Calculated properties

Compound & Symmetry & System & Method & Remark & Result \\
\hline
gallium nitride (GaN) & - & Fe–vacancy complex (Fe$_{\mathrm{Ga}}$–Va$_{\mathrm{N}}$), charge +2, spin 2, about Cs symmetry, nucleus: Fe with 3 N at 1.93 Å, part of the defect and with the most spin & HSE & transition-metal guests' couplings missed their lab check; the orbital term is left out, and may be large & ⁵⁷Fe principal HFCC (least of the three by magnitude) -12.8 MHz; ⁵⁷Fe hyperfine principal value of intermediate magnitude -13.0 MHz; ⁵⁷Fe HFC tensor eigenvalue of greatest magnitude -23.4 MHz; core-polarization contribution to the ⁵⁷Fe isotropic hyperfine coupling constant -31.4 MHz \\
cyclo-C(CH$_{3}$)CH$_{2}$CH$_{2}$CHCH_ads at the Pt(111) surface & - & - & rev-vdW-DF2 & - & q$_{Bader}$(ads) 0.14 e; ΔWF on adsorption, 1.29 nm² per adsorbate -0.94 eV; harmonic ν$_{max}$ of the adsorbate 2999 cm⁻¹ \\
amorphous InGaZnO4 (cooled at 3 K/ps) & - & Zn atom (bonded to 4 O; 3.92 Å from the defect) at an O vacancy holding one H (charge -1; as H on metal; the missing O was bonded to 2 In and 1 Ga; nearest metals Ga at 1.7 Å, In at 1.8 Å, In at 2.2 Å, Ga at 3.3 Å and Zn at 3.5 Å) & r²SCAN & not checked against measurements; a learned potential made the glass; it may ionize in a larger cell; metals trap two of the electrons, and in HSE06 such forms are almost never as stable as charge +1; without the cell's charged background, about 0.2 eV higher per unit of positive charge; with the core hole its sign may differ & initial-state chemical shift of the Zn 1s binding energy from its mean in the defect-free film 0.13 eV; initial-state ΔBE(Zn 1s) vs. the same atom without the defect -0.06 eV \\
parallel bilayer of WSi2N4 midway between AbBcBbA BcCaCcB and AbBcBbA CaAbAaC stacking & - & stacking notation starts at the bottom, capitals mark anions & HSE06-D3(BJ) on r2SCAN+rVV10 geometries & not checked against measurements; sensitive to the layer spacing, which this method didn't relax & energy relative to AbBcBbA BcCaCcB stacking 17.88 meV per unit cell \\
aqueous cleavage of the Sn-O bond of Sn(CH3)(OH)2-OSn(OH)2CH3 (a cluster model of a tin-oxo resist) by acid hydrolysis with H3O⁺ & - & 3 extra explicit H2O, [etchant] = 1 M, hydrolysis pathway & ωB97M-V/C-PCM//B3LYP-D4 & this method missed its lab check; includes the metal's uptake of water; the metal may hold too few waters; forms with a further bridge, which can be much lower, were left out & Gibbs energy change ΔG for forming the prereaction complex from the separated reactants at 25 °C -33.5 kJ/mol; G$_{rel}$ of the product complex (25 °C, reference: infinitely separated reactants) -9.7 kJ/mol \\
wurtzite ZnO alloyed with Be at 8.33% of the cation sites & - & (0001) film, in-plane biaxial strain -3%, a single quasi-random Zn$_{44}$Be$_{4}$O$_{48}$ configuration & GGA-PBEsol & not checked against measurements & k_t² 3.0 % \\
AlH(CH$_{3}$)F* on Al/Ir-terminated IrAl(110) & - & - & detailed balance with unit sticking on RPBE//rev-vdW-DF2 & the same calculation in rev-vdW-DF2 missed its lab check on binding energies; a bond is so stretched that an adsorbate may be little more than its pieces & log10 of the desorption rate constant in s⁻¹ at 200 °C -8.2; log10 of the desorption rate constant in s⁻¹ at 300 °C -3.8; log10 of the desorption rate constant in s⁻¹ at 400 °C -0.6 \\
third intermediate in the aqueous cleavage of the Si-O bond of Si(OH)F2-OSiH3 (a cluster model of SiO2) by NH2OH (by its O) & - & 3 further explicit waters, etchant at 1 mol/L, associative path; at this point: adduct & ωB97M-V/SMD//B3LYP-D4 & - & Wiberg bond order (WBO) of the silicon–oxygen bond to the leaving group 0.37; intrinsic atomic orbital (IAO) charge on the Si center 1.89 e; q$_{IAO}$(leaving O) -0.83 e \\
amorphous SiO2 & - & one Cl2 molecule, at one cell's bottleneck, in a ring of 8 Si and 8 O atoms, centred 2.08 Å from the nearest atom of the undisturbed glass, closest contact Cl to O 2.78 Å, at the transition state & r2SCAN+rVV10 & a learned potential made the glass & rigid-host harmonic ω$_{max}$ of the guest 540 cm⁻¹; 2nd highest guest harmonic frequency in the frozen-host approximation 250 cm⁻¹; 3rd largest harmonic wavenumber of the guest species with the host immobilized 170 cm⁻¹; 4th highest harmonic frequency of the guest (host atoms fixed) 160 cm⁻¹; 5th highest harmonic frequency of the guest (host atoms fixed) 150 cm⁻¹ \\
amorphous gallium-zinc oxide (5:1 Ga:Zn) & - & Ga atom (bonded to 4 O at 1.81 to 1.96 Å), quenched structure 1, no defects & LAK on r2SCAN geometries & such values missed their lab check; a learned potential made the glass & ⁷¹Ga QCC (C_Q) 17.1 MHz \\
InP & P63mc & slip by 1/3[-1-123] on (11-22), between atomic planes 1.33 Å apart & r²SCAN & not checked against measurements & unstable SFE with both in-plane and out-of-plane relaxation 1501 mJ/m²; fractional slip displacement at the energy maximum, with lateral as well as normal relaxation 0.75 \\
interstitial H near the interface of SiO2 on the polar faces of 4H-SiC & - & 4.7 Å into the 4H-SiC from interface 2, the C face, (000-1), of 4H-SiC against SiO2, bonded to 1 C + 1 Si at charge +1, bonded to 3 Si at charge -1 & HSE & one site in one model; a metastable level; this method missed its lab check & vertical 0-to--1 level measured from the valence band maximum of 4H-SiC 1.98 eV; relaxation energy after the vertical transition from charge 0 to -1 0.75 eV; vertical -1-to-0 level measured from the valence band maximum of 4H-SiC 0.60 eV; relaxation energy after the vertical transition from charge -1 to 0 0.63 eV; ΔQ (0/-1) 1.1 amu^½ Å \\
Pt(MeCp)Me3 adsorbed on bare RuAl(110) & - & coverage 1.00 per nm², reacted: split into PtC8H12 (on Al and Ru), CH3 (on Al and Ru) and H (on Ru), 4 Pt-C and 1 C-H bonds opened & r2SCAN+rVV10 & this method missed its lab check; other products may be lower & reactive adsorption energy relative to the gas-phase molecule (negative = exothermic) -3.38 eV \\
p(2×2) asymmetric-dimer phase of bare Si(100) & - & band of the C-H stretch of CH2 bonded to C and N (the higher in wavenumber of 2 such; 2 modes per cell) at the reacting site after the step Hf(NEtMe)4 → Hf(NEtMe)3* + NEtMe*, computational cell 1.2 nm² in area & GGA-PBEsol & not checked against measurements; the product may have lower forms; rough, from few k-points & in-plane IR intensity per cell (x + y) 15 km/mol \\
gas-phase DEA channel ZrH$_{3}$(SH) + e⁻ → ZrH$_{2}$(SH)⁻ (rearranged) + H & - & - & ωB97M-V//ωB97X-D3(BJ) & not checked against measurements & thermodynamic threshold (T = 0 K) -0.08 eV \\
In single atom on freestanding graphene with a one-hexagon pore whose 6 edge atoms are singly passivated by H & - & - & HSE06+rVV10 on r2SCAN+rVV10 geometries & the same calculation in r2SCAN+rVV10 missed its lab check & binding energy at the most stable site, relative to the free atom (positive = bound) 1.02 eV; transition-state energy for penetration relative to the free atom 1.48 eV; energy at the global minimum site vs. adatom on the pristine sheet -0.08 eV; energy relative to an adatom on the pristine sheet at the transition state for passing through 2.42 eV \\